initially bare Si0.5Ge0.5(100), with buckled dimers (p(2×2)), after adsorbing 9.8 Br per nm², surface area of 1.23 nm² per cell
functional: r2SCAN+rVV10
remark: a rebuilt layer, which a real surface needn't reach; from a provisional projection; one random arrangement of the alloy
mean ICOHP of the intact back bonds to Ge, Si before the modification (surface Ge bonded to 1 Br of the added atoms): -4.71 eV
mean ICOHP of the intact back bonds to Ge, Si after the modification (surface Ge bonded to 1 Br of the added atoms): -5.06 eV